Calculated properties

We ran LAK on r2SCAN geometries on an O atom (bonded to 2 In and 1 Ga at 1.84 to 2.10 Å) in amorphous oxide with a metal composition of In:Ga:Zn = 2:3:1 (quenched structure 7, no defects) (remark: such values missed their lab check; a learned potential made the glass) and found that its NQCC C_Q for ¹⁷O is 3.62 MHz. When an O atom (bonded to 1 In and 2 Ga; 3.20 Å from the defect) at an O vacancy (charge 0; the missing O was bonded to 1 Ga and 3 Zn; nearest metals Ga at 1.6 Å, Zn at 1.7 Å, Zn at 1.8 Å, Zn at 2.7 Å and Zn at 3.0 Å) in amorphous oxide with a metal composition of In:Ga:Zn = 1:3:6 is calculated with HSE06 on r2SCAN geometries (remark: such values missed their lab check; a learned potential made the glass), the NQCC C_Q for ¹⁷O is 5.19 MHz.